3C-SiC in F-43m, Ga on Si's site, charge -1, no free-carrier scattering, 1e20 defects/cm³
functional: PBEsol (partly with r2SCAN force constants) + T-matrix and Boltzmann transport
remark: the same calculation in r2SCAN missed its lab check on dopants that give free carriers; the defect's scattering is probably a little low; may not be converged in the phonon mesh
κL (300 K, boundary MFP 20 nm): 30.3 W/(m K)
κL (300 K, boundary MFP 100 nm): 67.8 W/(m K)
κL (300 K, boundary MFP 1000 nm): 118 W/(m K)